ordered Hf0.5Ti0.5N (space group P-6m2); DFT (PBEsol); ΔEf: -1.85 eV atom⁻¹